First-principles data

We ran MACE-MPA-0 (machine-learned potential) on Ni7Cu in No. 225 and found that its average volume per atom is 11 Å^3/atom.
When CaHfN2 in No. 166 is calculated with PET-MAD-S 1.6 (machine-learned potential), the average volume per atom is 13 Å^3/atom.